Calculated properties

According to HSE06, the (110) face of tetragonal ScAuAg (space group I4mm) (12.4-Å-thick slab) (remark: doubtful: it includes the strain energy of another functional's geometry) has a specific surface energy of 1.22 J m-2. At the PBEsol level, a neutral missing Ni atom in rhombohedral HNiOF (space group R3m) (28 atoms/cell) shows a net spin magnetization integrated over the cell of 10 μ_B and a largest local magnetic moment (spin contribution) of 1.379 μ_B. According to r2SCAN, Ag8P (space group I4/mmm) has a density of states N(E) averaged over approximately E$_{F}$ ± 0.4 eV of 0.280 states/eV per atom. According to HSE06, the (100) face of tetragonal Ta$_{4}$W (space group I4/m) (10.9-Å-thick slab) has an electron work function of 4.07 eV. At the r2SCAN level, a neutral missing Sn atom in cubic Sn$_{3}$Sb$_{4}$ (space group P$\bar{4}$3m) (28 atoms/cell) (remark: doubtful: the moment doesn't fit the electron count, so bands are partly filled on this k-mesh) shows a net spin magnetization integrated over the cell of 0.742 μ_B and a largest local magnetic moment (spin contribution) of 0.051 μ_B. At the SCAN level, Ca2PdH4 (space group I4/mmm) (remark: doubtful: it includes the strain energy of another functional's geometry) shows an E$_{form}$ of -0.65 eV per atom. At the HSE06 level, monoclinic Ca$_{3}$Y$_{3}$P$_{3}$Te$_{2}$S (space group Cm) shows a mass per unit volume of 4.082 g/cm³, a mean nearest-neighbor separation of 2.863 Å, a lattice parameter along the a axis of 7.209 Å, a b of 12.48 Å, a length of lattice vector c of 7.342 Å and a cell angle beta (conventional cell) of 109.1 °. According to mBEEF, BaSrPtGe (space group R3m) has a density of states N(E) averaged over approximately E$_{F}$ ± 0.2 eV of 0.631 states/eV per atom and a mean Fermi speed of 3.119 10⁵ m/s. At the HSEsol level, a neutral missing Mg atom in cubic MgLaRh$_{4}$ (space group F$\bar{4}$3m) (24 atoms/cell) shows a density of states N(E) averaged over approximately E$_{F}$ ± 0.4 eV of 0.630 states/eV per atom. According to PBEsol, a neutral Se vacancy (site 1 of 4) in Cd5ZnSe4Te2 (space group Cm) (36-atom cell, from the pure elements) has an E$_{form}$ of 2.67 eV. According to SevenNet-0 (machine-learned potential), the (11-20) surface of CoNi3 (space group P-6m2) (6.1 Å film) has a specific surface energy of 2.04 J m-2. At the r2SCAN level, Ga on the Al site in A15 Nb$_{3}$Al (space group Pm$\bar{3}$n) (doped with 12.5% gallium) (remark: doubtful: the cells may differ in a second way, such as a distortion that only some of them made, so their differences needn't come from the stated change) shows a density of states N(E) averaged over approximately E$_{F}$ ± 0.4 eV of 1.179 states/eV per atom.